| Formula | Case | Method | Remark | Result |
|---|---|---|---|---|
| amorphous phase of In-Ga-Zn-O with 10:1:1 cation stoichiometry | O atom (bonded to 3 In; 3.84 Å from the defect) at an O vacancy (charge 0; the missing O was bonded to 3 In; nearest metals In at 1.8 Å, In at 1.8 Å, In at 3.0 Å, In at 3.2 Å and In at 3.5 Å) | HSE06 on r2SCAN geometries | such values missed their lab check; a learned potential made the glass | oxygen-17 quadrupolar coupling C_Q 6.00 MHz |
| a-InGaZnO4 at a low density of 5.53 g/cm³ | O atom (bonded to 2 In and 1 Zn; 2.98 Å from the defect) at interstitial H (charge -1; as H on metal; nearest metals In at 1.9 Å, In at 2.3 Å, Ga at 3.2 Å, In at 3.2 Å and In at 3.3 Å) | HSE06 on r2SCAN geometries | such values missed their lab check; a learned potential made the glass; usually not the lowest form at this charge | oxygen-17 quadrupolar coupling C_Q -3.01 MHz |
| amorphous In-Zn oxide (In:Zn = 1:1) | O atom (bonded to 1 In and 3 Zn at 1.94 to 2.28 Å), defect-free, quenched sample 4 | r2SCAN with semicore states | such values missed their lab check; a learned potential made the glass | oxygen-17 quadrupolar coupling C_Q -1.65 MHz |
| a-GaZnO (Ga:Zn = 1:2) | O atom (bonded to 2 Ga and 1 Zn; 3.35 Å from the defect) at interstitial H (charge +1; as a hydroxyl; nearest metals Ga at 2.4 Å, Zn at 2.5 Å, Zn at 2.6 Å, Ga at 2.8 Å and Zn at 3.1 Å) | HSE06 on r2SCAN geometries | such values missed their lab check; a learned potential made the glass | oxygen-17 quadrupolar coupling C_Q 4.02 MHz |
| amorphous In2O3 | O atom (bonded to 4 In at 2.14 to 2.25 Å), quenched structure 3, no defects | r2SCAN with semicore states | such values missed their lab check; a learned potential made the glass | oxygen-17 quadrupolar coupling C_Q 1.86 MHz |
| amorphous In-Ga-Zn oxide (In:Ga:Zn = 5:1:3) | O atom (bonded to 3 In and 1 Zn; 3.05 Å from the defect) at an O vacancy holding two H (charge +2; as one H on metal and a hydroxyl; the missing O was bonded to 3 In and 1 Zn; nearest metals In at 2.0 Å, In at 2.5 Å, In at 2.6 Å, Zn at 2.6 Å and In at 3.6 Å) | HSE06 on r2SCAN geometries | such values missed their lab check; a learned potential made the glass | oxygen-17 quadrupolar coupling C_Q -2.66 MHz |
| amorphous phase of In-Ga-Zn-O with 1:3:2 cation stoichiometry | O atom (bonded to 2 In and 1 Ga; to 3 In and 1 Ga without the defect; 2.39 Å from the defect) at an O vacancy (charge +2; the missing O was bonded to 2 In and 1 Zn; nearest metals In at 2.2 Å, In at 2.5 Å, Zn at 2.7 Å, Ga at 3.4 Å and Ga at 3.5 Å) | DFT-r2SCAN | such values missed their lab check; a learned potential made the glass; includes a lasting rearrangement of the glass; the sign means little, as η is near 1 | oxygen-17 quadrupolar coupling C_Q 4.05 MHz; electric field gradient asymmetry parameter 0.90 |
| amorphous In-Zn oxide (In:Zn = 1:3) | O atom (bonded to 1 In and 3 Zn; 3.09 Å from the defect) at an O vacancy holding one H (charge +1; as H on metal; the missing O was bonded to 4 Zn; nearest metals Zn at 1.7 Å, Zn at 2.0 Å, Zn at 2.4 Å, Zn at 2.6 Å and Zn at 3.4 Å) | DFT-r2SCAN | such values missed their lab check; a learned potential made the glass; includes a lasting rearrangement of the glass | oxygen-17 quadrupolar coupling C_Q -2.36 MHz; electric field gradient asymmetry parameter 0.44 |
| amorphous In-Ga-Zn oxide (In:Ga:Zn = 1:1:2) | O atom (bonded to 1 In, 1 Ga and 1 Zn at 1.85 to 2.13 Å), defect-free, quenched sample 3 | r2SCAN with semicore states | such values missed their lab check; a learned potential made the glass | oxygen-17 quadrupolar coupling C_Q 4.40 MHz |
| a-InGaO (In:Ga = 1:1) | O atom (bonded to 3 In and 1 Ga; 2.73 Å from the defect) at an O vacancy (charge +2; the missing O was bonded to 3 In and 1 Ga; nearest metals Ga at 2.0 Å, In at 2.3 Å, In at 2.5 Å, In at 2.7 Å and In at 3.3 Å) | DFT-r2SCAN | such values missed their lab check; a learned potential made the glass | oxygen-17 quadrupolar coupling C_Q -1.19 MHz; electric field gradient asymmetry parameter 0.88 |
| amorphous phase of In-Ga-Zn-O with 1:2:1 cation stoichiometry | O atom (bonded to 3 Ga; 2.32 Å from the defect) at interstitial H (charge -1; as a hydroxyl; nearest metals In at 2.6 Å, Ga at 2.6 Å, In at 2.6 Å, Ga at 2.9 Å and Ga at 3.3 Å) | DFT-r2SCAN | such values missed their lab check; a learned potential made the glass; metals trap two of the electrons, and in HSE06 such forms are almost never as stable as charge +1; includes a lasting rearrangement of the glass | oxygen-17 quadrupolar coupling C_Q 5.97 MHz; electric field gradient asymmetry parameter 0.11 |
| amorphous phase of In-Ga-Zn-O with 1:3:6 cation stoichiometry | O atom (neighbours Ga at 1.83 Å (which has 3 O), Zn at 2.04 Å (4 O), Zn at 2.12 Å (4 O), Zn at 2.21 Å (3 O); 2.49 Å from the defect) at an O vacancy (charge 0; the missing O was bonded to 1 Ga and 3 Zn; nearest metals Zn at 1.4 Å, Zn at 1.6 Å, Zn at 2.0 Å, Ga at 2.5 Å and Zn at 2.9 Å) | DFT-r2SCAN | such values missed their lab check; a learned potential made the glass | oxygen-17 quadrupolar coupling C_Q -4.75 MHz; electric field gradient asymmetry parameter 0.33 |
| amorphous In-Ga oxide (In:Ga = 1:5) | O atom (bonded to 1 In and 3 Ga at 1.86 to 2.28 Å), defect-free, quenched sample 2 | HSE06 on r2SCAN geometries | such values missed their lab check; a learned potential made the glass | oxygen-17 quadrupolar coupling C_Q -3.26 MHz |
| amorphous phase of In-Ga-Zn-O with 2:1:1 cation stoichiometry | O atom (bonded to 1 In, 1 Ga and 1 Zn at 1.81 to 2.04 Å), quenched structure 5, no defects | DFT-r2SCAN | such values missed their lab check; a learned potential made the glass | oxygen-17 quadrupolar coupling C_Q 4.02 MHz; electric field gradient asymmetry parameter 0.66 |
| a-InGaO (In:Ga = 1:2) | O atom (bonded to 2 In and 2 Ga; 2.51 Å from the defect) at interstitial H (charge +1; as a hydroxyl; nearest metals Ga at 2.3 Å, In at 2.5 Å, In at 2.5 Å, Ga at 2.7 Å and Ga at 2.9 Å) | HSE06 on r2SCAN geometries | such values missed their lab check; a learned potential made the glass | oxygen-17 quadrupolar coupling C_Q -3.25 MHz |
| amorphous In-Ga-Zn oxide (In:Ga:Zn = 3:1:2) | O atom (bonded to 1 In, 2 Ga and 1 Zn; 3.14 Å from the defect) at an O vacancy (charge +2; the missing O was bonded to 2 In and 1 Ga; nearest metals Ga at 2.4 Å, In at 2.6 Å, Ga at 3.2 Å, In at 3.3 Å and Zn at 3.4 Å) | DFT-r2SCAN | such values missed their lab check; a learned potential made the glass | oxygen-17 quadrupolar coupling C_Q -2.48 MHz; electric field gradient asymmetry parameter 0.61 |
| amorphous phase of In-Ga-Zn-O with 2:1:3 cation stoichiometry | O atom (bonded to 3 In; to 4 In without the defect; 3.02 Å from the defect) at an O vacancy holding one H (charge -1; as H on metal; the missing O was bonded to 2 In and 2 Zn; nearest metals Zn at 1.9 Å, In at 1.9 Å, Zn at 2.3 Å, In at 2.6 Å and Zn at 3.7 Å) | DFT-r2SCAN | such values missed their lab check; a learned potential made the glass; it may ionize in a larger cell; metals trap two of the electrons, and in HSE06 such forms are almost never as stable as charge +1 | oxygen-17 quadrupolar coupling C_Q 3.37 MHz; electric field gradient asymmetry parameter 0.29 |
| a-InGaO (In:Ga = 3:1) | O atom (bonded to 4 In at 2.13 to 2.32 Å), quenched structure 1, no defects | HSE06 on r2SCAN geometries | such values missed their lab check; a learned potential made the glass | oxygen-17 quadrupolar coupling C_Q -2.12 MHz |
| amorphous phase of In-Ga-Zn-O with 4:2:3 cation stoichiometry | O atom (bonded to 2 In, 1 Ga and 1 Zn; 3.27 Å from the defect) at interstitial H (charge +1; as a hydroxyl; nearest metals Zn at 2.3 Å, Zn at 2.6 Å, Zn at 2.7 Å, In at 2.8 Å and In at 2.8 Å) | DFT-r2SCAN | such values missed their lab check; a learned potential made the glass | oxygen-17 quadrupolar coupling C_Q 2.71 MHz; electric field gradient asymmetry parameter 0.80 |
| amorphous phase of In-Ga-Zn-O with 1:4:1 cation stoichiometry | O atom (bonded to 1 In and 3 Ga; 3.09 Å from the defect) at an O vacancy holding two H (charge +2; as one H on metal and a hydroxyl; the missing O was bonded to 1 In and 2 Ga; nearest metals Ga at 1.6 Å, Ga at 2.0 Å, In at 2.6 Å, Ga at 3.2 Å and Ga at 3.3 Å) | DFT-r2SCAN | such values missed their lab check; a learned potential made the glass | oxygen-17 quadrupolar coupling C_Q -2.44 MHz; electric field gradient asymmetry parameter 0.88 |
| a-InZnO (In:Zn = 1:2) | O atom (bonded to 2 In and 3 Zn; 3.07 Å from the defect) at interstitial H (charge +1; as a hydroxyl; nearest metals Zn at 2.5 Å, In at 2.5 Å, In at 2.7 Å, In at 2.7 Å and In at 2.8 Å) | HSE06 on r2SCAN geometries | such values missed their lab check; a learned potential made the glass | oxygen-17 quadrupolar coupling C_Q 2.83 MHz |
| a-GaZnO (Ga:Zn = 2:1) | O atom (bonded to 2 Ga and 1 Zn; 2.42 Å from the defect) at an O vacancy holding one H (charge -1; as H on metal; the missing O was bonded to 2 Ga and 1 Zn; nearest metals Ga at 1.3 Å, Ga at 2.0 Å, Zn at 2.1 Å, Ga at 3.1 Å and Ga at 3.3 Å) | LAK on r2SCAN geometries | such values missed their lab check; a learned potential made the glass; metals trap two of the electrons, and in HSE06 such forms are almost never as stable as charge +1 | oxygen-17 quadrupolar coupling C_Q 4.05 MHz |
| amorphous phase of In-Ga-Zn-O with 3:1:1 cation stoichiometry | O atom (bonded to 3 In and 1 Zn; 3.48 Å from the defect) at interstitial H (charge -1; as H on metal; nearest metals In at 1.8 Å, Ga at 1.8 Å, In at 3.1 Å, Ga at 3.1 Å and In at 3.4 Å) | DFT-r2SCAN | such values missed their lab check; a learned potential made the glass; usually not the lowest form at this charge | oxygen-17 quadrupolar coupling C_Q -2.24 MHz; electric field gradient asymmetry parameter 0.88 |
| a-GaZnO (Ga:Zn = 1:5) | O atom (bonded to 2 Ga and 2 Zn; 3.49 Å from the defect) at an O vacancy (charge 0; the missing O was bonded to 1 Ga and 2 Zn; nearest metals Ga at 1.6 Å, Zn at 1.6 Å, Zn at 1.7 Å, Zn at 3.2 Å and Ga at 3.3 Å) | HSE06 on r2SCAN geometries | such values missed their lab check; a learned potential made the glass | oxygen-17 quadrupolar coupling C_Q -1.88 MHz |